ordered InP0.25As0.25Sb0.5 in Cm, no. 8
functional: MACE-MPA-0 (machine-learned potential)
incompressibility: 46 GPa

ordered Mg0.5Cd0.5SiSbP in C2, no. 5
functional: PET-OMat-S (machine-learned potential)
incompressibility: 53 GPa

HfTaW in Imma, no. 74
functional: PET-MAD-S 1.6 (machine-learned potential)
incompressibility: 181 GPa

BaZnSi in P-6m2, no. 187
functional: PBEsol
incompressibility: 49 GPa